Formula  Symmetry  System  experimental value  Theory  Remark  Result
Hf₉Ti₁₁Si₁₂  #189  -  -  r2SCAN  -  density 7.74 g/cm3; E_compound − E_competing phases 7 meV/atom; cohesive energy 5.99 eV/atom; N(EF) 0.42 per eV per atom
RbZn₃GaS₅  #17  -  -  r2SCAN  -  calculated VBM–CBM gap 2.13 eV
Na₂LiBiO₄  #13  -  -  r2SCAN+rVV10  -  K0 75 GPa
Tl₂InAlP₄  #82  -  -  the study of doping limits (r2SCAN+rVV10, against HSE06's band edges)  -  p-type dopability limit above the valence band edge 0.17 eV; n-type doping limit below the CBM -0.33 eV
HfTe₂  #186  -  -  optB86b-vdW  -  density 7.90 g/cm3; E_compound − E_competing phases 10 meV/atom; N(EF) 0.32 per eV per atom
Ag₄CrSn₃Te₈(02-21) surface  #166  -  -  r2SCAN  perhaps lowered by a distortion  surface energy σ 0.34 J/m2
Hf19Os25Ga11  I4  -  -  r2SCAN  -  K0 231 GPa
Cu₂ZnSiTe₄  #31  -  Cu2ZnSiTe4 (stannite, I-42m): band gap = 1.47 eV (300 K, direct)  r2SCAN  -  calculated VBM–CBM gap 0.66 eV
4H-ZnS(11-20) surface  #186  -  -  r2SCAN  -  surface energy σ 0.52 J/m2
TlAgCd2S4  Pmn21  -  -  r2SCAN+rVV10  -  shear elastic modulus 14 GPa; Young's modulus (Y) 38 GPa
WMo6Be6B8  P63/m  (20-21) surface  -  r2SCAN  -  surface energy σ 2.74 J/m2
SrTaN2  P21/m  -  -  r2SCAN+rVV10  -  K0 124 GPa
PbLa₂O₄  #166  -  -  r2SCAN  -  K0 112 GPa
Cs2Li2SeS  P4/nmm  (001) surface  -  r2SCAN  -  ionization potential (semilocal DFT) 2.24 eV; semilocal EA -0.64 eV
K₂BaAu₄  #166  -  -  r2SCAN+rVV10  -  magnetic moment 0.00 Bohr magnetons per atom
Ta₄₈CrSi₁₅  #1  -  -  r2SCAN  -  formation energy from the elements -0.41 eV/atom